DFT results

Calculations on Hg₂SiS₄ (space group I4̄) with optB88-vdW yield a calculated width of the largest electronic gap close to EF of 1.266 eV and a calculated HOMO-LUMO gap of 1.266 eV.